compound; case; method; remark; activation energy for permeation, from the gas phase to the top of the easiest path through the glass [eV]; diffusion activation energy E_D (maximum along the most favourable pathway through the glass, measured from the most stable site) [eV]
amorphous phase of SiO₂; one HCl molecule, single-cell bottleneck in a ring containing 7 silicon and 7 oxygen atoms, center-to-nearest-atom distance 2.1 Å in the pristine glass, closest approach 2.06 Å between H and O; PBE0-D3(BJ) on r2SCAN+rVV10 geometries; "not checked against measurements; a learned potential made the glass"; 1.09; 1.48